Computed values

## 2H-MoSe2, Ag on the Mo site
r2SCAN+rVV10 with HSE06 band edges results
remark: a charge may not be stable
zero-phonon line energy E_ZPL for capture of a hole by the defect with charge -2: 1.10 eV
lattice relaxation energy for hole capture by the -2 charge state: 0.10 eV
⟨ħω⟩ (h⁺ capture, initial q = -2): 21 meV
lower bound on the HR factor for hole capture at charge -2: 4.9
classical barrier for nonradiative hole capture in charge state -2: 2.40 eV
full width at half maximum of the emission band at 300 K for hole capture at charge -2: 0.18 eV

## ordered Mg0.125Zn0.875Se in F-43m, Rh on the Mg site, ordered alloy
r2SCAN with HSE06 band edges results
zero-phonon energy for electron capture at a centre of charge +1: 1.88 eV
reorganisation energy λ for electron capture by a centre of charge +1: 0.22 eV
mean phonon energy of the q → q − 1 electron-capture transition with q = +1: 25 meV
Huang–Rhys factor S (lower bound, electron capture, q = +1): 8.9
classical nonradiative multiphonon (NMP) barrier for electron capture in charge state +1: 3.14 eV
PL FWHM (300 K, electron capture, initial charge +1): 0.26 eV

## ordered In0.5Al0.5P in P-4m2, Nb on the In site
DD-RSH-CAM results
zero-phonon energy for electron capture at a centre of charge +1: 1.47 eV
reorganisation energy λ for electron capture by a centre of charge +1: 0.16 eV
mean phonon energy of the q → q − 1 electron-capture transition with q = +1: 39 meV
Huang–Rhys factor S (lower bound, electron capture, q = +1): 4.0
classical nonradiative multiphonon (NMP) barrier for electron capture in charge state +1: 2.76 eV
emission peak energy for radiative electron capture in charge state +1: 1.31 eV

## ZrSiO4 in I41/amd, interstitial Pt
DD-RSH-CAM results
remark: a lower state may be missing; a charge may not be stable; this method missed its lab check on levels
zero-phonon energy for electron capture at a centre of charge +2: 4.01 eV
reorganisation energy λ for electron capture by a centre of charge +2: 1.82 eV
mean phonon energy of the q → q − 1 electron-capture transition with q = +2: 74 meV
Huang–Rhys factor S (lower bound, electron capture, q = +2): 24.5
classical nonradiative multiphonon (NMP) barrier for electron capture in charge state +2: 0.66 eV
emission peak energy for radiative electron capture in charge state +2: 2.19 eV

## rutile MgF2 in P42/mnm, C on the Mg site
DD-RSH-CAM results
zero-phonon line energy E_ZPL for capture of a hole by the defect with charge +1: 8.04 eV
lattice relaxation energy for hole capture by the +1 charge state: 5.85 eV
⟨ħω⟩ (h⁺ capture, initial q = +1): 60 meV
lower bound on the HR factor for hole capture at charge +1: 97.4
classical barrier for nonradiative hole capture in charge state +1: 0.20 eV
peak emission energy Eem for hole capture at charge +1 (if radiative): 2.18 eV

## Si2CN4 in Aea2, Mo on the C site
DD-RSH-CAM results
zero-phonon energy for electron capture at a centre of charge +1: 4.23 eV
reorganisation energy λ for electron capture by a centre of charge +1: 1.84 eV
mean phonon energy of the q → q − 1 electron-capture transition with q = +1: 77 meV
classical nonradiative multiphonon (NMP) barrier for electron capture in charge state +1: 0.78 eV
emission peak energy for radiative electron capture in charge state +1: 2.39 eV
PL FWHM (300 K, electron capture, initial charge +1): 0.93 eV

## HfZrO4 in P21, Mn on Zr's site, an ordered alloy
DD-RSH-CAM results
remark: this method missed its lab check on levels
zero-phonon energy for electron capture at a centre of charge -1: 3.86 eV
reorganisation energy λ for electron capture by a centre of charge -1: 1.66 eV
mean phonon energy of the q → q − 1 electron-capture transition with q = -1: 70 meV
Huang–Rhys factor S (lower bound, electron capture, q = -1): 23.6
classical nonradiative multiphonon (NMP) barrier for electron capture in charge state -1: 0.73 eV
emission peak energy for radiative electron capture in charge state -1: 2.21 eV

## cadmoselite (CdSe), interstitial Pd
DD-RSH-CAM results
remark: a lower state may be missing; this method missed its lab check on levels
zero-phonon energy for electron capture at a centre of charge +1: 1.20 eV
reorganisation energy λ for electron capture by a centre of charge +1: 0.35 eV
mean phonon energy of the q → q − 1 electron-capture transition with q = +1: 18 meV
Huang–Rhys factor S (lower bound, electron capture, q = +1): 19.4
classical nonradiative multiphonon (NMP) barrier for electron capture in charge state +1: 0.51 eV
emission peak energy for radiative electron capture in charge state +1: 0.85 eV

## CaF2 in Fm-3m, interstitial Co
r2SCAN with HSE06 band edges results
remark: a lower state may be missing; an unsure finite-size correction
zero-phonon line energy E_ZPL for capture of a hole by the defect with charge +1: 4.98 eV
lattice relaxation energy for hole capture by the +1 charge state: 1.74 eV
⟨ħω⟩ (h⁺ capture, initial q = +1): 49 meV
lower bound on the HR factor for hole capture at charge +1: 35.8
classical barrier for nonradiative hole capture in charge state +1: 1.50 eV
full width at half maximum of the emission band at 300 K for hole capture at charge +1: 0.80 eV

## ordered AlSb0.125As0.875 in F-43m, B on the Sb site, ordered alloy
DFT-HSE06 results
remark: may be too deep
zero-phonon energy for electron capture at a centre of charge -1: 1.06 eV

## zinc blende CdS, Rh on the Cd site
DD-RSH-CAM results
zero-phonon energy for electron capture at a centre of charge +1: 2.26 eV
reorganisation energy λ for electron capture by a centre of charge +1: 0.52 eV
mean phonon energy of the q → q − 1 electron-capture transition with q = +1: 35 meV
Huang–Rhys factor S (lower bound, electron capture, q = +1): 14.8
classical nonradiative multiphonon (NMP) barrier for electron capture in charge state +1: 1.45 eV
emission peak energy for radiative electron capture in charge state +1: 1.74 eV

## tetragonal BaTiO3 in P4mm, Ca on the Ti site
r2SCAN with HSE06 band edges + a polaron self-interaction correction results
remark: the perfect host is probably unstable at 0 K; a charge may not be stable
zero-phonon energy for electron capture at a centre of charge -1: 2.85 eV
reorganisation energy λ for electron capture by a centre of charge -1: 0.93 eV
mean phonon energy of the q → q − 1 electron-capture transition with q = -1: 57 meV
Huang–Rhys factor S (lower bound, electron capture, q = -1): 16.3
classical nonradiative multiphonon (NMP) barrier for electron capture in charge state -1: 0.99 eV
PL FWHM (300 K, electron capture, initial charge -1): 0.61 eV

## 1T-HfS2 in P-3m1, Mn on the Hf site
DFT-HSE06 results
remark: may be too deep; this method missed its lab check on levels
zero-phonon energy for electron capture at a centre of charge 0: 1.08 eV
reorganisation energy λ for electron capture by a centre of charge 0: 0.58 eV
mean phonon energy of the q → q − 1 electron-capture transition with q = 0: 32 meV
Huang–Rhys factor S (lower bound, electron capture, q = 0): 18.0
classical nonradiative multiphonon (NMP) barrier for electron capture in charge state 0: 0.11 eV
emission peak energy for radiative electron capture in charge state 0: 0.50 eV

## ordered In0.25Al0.75P in P-43m, Mg on the Al site, ordered alloy
DD-RSH-CAM results
remark: not converged with the cell's size; this method missed its lab check on levels
zero-phonon energy for electron capture at a centre of charge 0: 2.35 eV
reorganisation energy λ for electron capture by a centre of charge 0: 0.20 eV
mean phonon energy of the q → q − 1 electron-capture transition with q = 0: 37 meV
Huang–Rhys factor S (lower bound, electron capture, q = 0): 5.3
classical nonradiative multiphonon (NMP) barrier for electron capture in charge state 0: 5.92 eV
emission peak energy for radiative electron capture in charge state 0: 2.15 eV

## cubic La2O3, S on the O site
DFT-HSE06 results
zero-phonon line energy E_ZPL for capture of a hole by the defect with charge -1: 4.55 eV
lattice relaxation energy for hole capture by the -1 charge state: 0.86 eV
⟨ħω⟩ (h⁺ capture, initial q = -1): 46 meV
lower bound on the HR factor for hole capture at charge -1: 18.6
classical barrier for nonradiative hole capture in charge state -1: 3.93 eV
peak emission energy Eem for hole capture at charge -1 (if radiative): 3.68 eV

## rhombohedral MoS2, Li on the Mo site
r2SCAN+rVV10 with HSE06 band edges results
zero-phonon line energy E_ZPL for capture of a hole by the defect with charge -2: 0.88 eV
lattice relaxation energy for hole capture by the -2 charge state: 0.05 eV
full width at half maximum of the emission band at 300 K for hole capture at charge -2: 0.12 eV

## Al7BN8 in Cm, Bi on the Al site, ordered alloy, Wyckoff position 4b, coordinated by 4 N at an average distance of 1.88 Å
DD-RSH-CAM results
zero-phonon energy for electron capture at a centre of charge +1: 3.28 eV
reorganisation energy λ for electron capture by a centre of charge +1: 0.82 eV
mean phonon energy of the q → q − 1 electron-capture transition with q = +1: 91 meV
Huang–Rhys factor S (lower bound, electron capture, q = +1): 9.1
classical nonradiative multiphonon (NMP) barrier for electron capture in charge state +1: 1.84 eV
emission peak energy for radiative electron capture in charge state +1: 2.46 eV

## α-SnO in P4/nmm, interstitial Ru
DD-RSH-CAM results
remark: an unsure finite-size correction; a lower state may be missing; a charge may not be stable; this method missed its lab check on levels
zero-phonon line energy E_ZPL for capture of a hole by the defect with charge +1: 0.34 eV
classical barrier for nonradiative hole capture in charge state +1: 0.03 eV

## macedonite (PbTiO3), interstitial K
DD-RSH-CAM results
remark: a lower state may be missing; this method missed its lab check on levels
zero-phonon line energy E_ZPL for capture of a hole by the defect with charge 0: 2.81 eV
lattice relaxation energy for hole capture by the 0 charge state: 0.90 eV
⟨ħω⟩ (h⁺ capture, initial q = 0): 79 meV
lower bound on the HR factor for hole capture at charge 0: 11.4
classical barrier for nonradiative hole capture in charge state 0: 1.01 eV
peak emission energy Eem for hole capture at charge 0 (if radiative): 1.91 eV

## bixbyite Y2O3, interstitial Mn
DD-RSH-CAM results
remark: a lower state may be missing; this method missed its lab check on levels
zero-phonon energy for electron capture at a centre of charge +3: 4.71 eV
reorganisation energy λ for electron capture by a centre of charge +3: 2.10 eV
emission peak energy for radiative electron capture in charge state +3: 2.60 eV
PL FWHM (300 K, electron capture, initial charge +3): 0.95 eV

## YAG (Y3Al5O12), Be on the Al site, 24d Wyckoff site with 4 oxygen neighbors, average site–O distance 1.77 Å
DD-RSH-CAM results
remark: this method missed its lab check on levels
zero-phonon energy for electron capture at a centre of charge 0: 5.51 eV
reorganisation energy λ for electron capture by a centre of charge 0: 1.90 eV
mean phonon energy of the q → q − 1 electron-capture transition with q = 0: 66 meV
Huang–Rhys factor S (lower bound, electron capture, q = 0): 28.8
classical nonradiative multiphonon (NMP) barrier for electron capture in charge state 0: 1.71 eV
emission peak energy for radiative electron capture in charge state 0: 3.61 eV

## orthorhombic Sb2Se3, interstitial Al
r2SCAN+rVV10 with HSE06 band edges results
remark: a lower state may be missing
zero-phonon energy for electron capture at a centre of charge +2: 0.88 eV
reorganisation energy λ for electron capture by a centre of charge +2: 0.71 eV

## Pb2ZrTiO6 in R3m, Ir on Pb's site, on the 3a site with 9 O neighbours at a mean 2.77 Å
DFT-HSE06 results
remark: a lower state may be missing
zero-phonon energy for electron capture at a centre of charge 0: 2.05 eV
reorganisation energy λ for electron capture by a centre of charge 0: 0.92 eV
mean phonon energy of the q → q − 1 electron-capture transition with q = 0: 61 meV
Huang–Rhys factor S (lower bound, electron capture, q = 0): 15.1
classical nonradiative multiphonon (NMP) barrier for electron capture in charge state 0: 0.35 eV
emission peak energy for radiative electron capture in charge state 0: 1.13 eV

## ordered Ga0.875Al0.125As in F-43m, Nb on the Al site, ordered alloy
DFT-HSE06 results
zero-phonon energy for electron capture at a centre of charge +1: 1.17 eV
reorganisation energy λ for electron capture by a centre of charge +1: 0.11 eV
mean phonon energy of the q → q − 1 electron-capture transition with q = +1: 28 meV
Huang–Rhys factor S (lower bound, electron capture, q = +1): 3.9
classical nonradiative multiphonon (NMP) barrier for electron capture in charge state +1: 2.61 eV
emission peak energy for radiative electron capture in charge state +1: 1.06 eV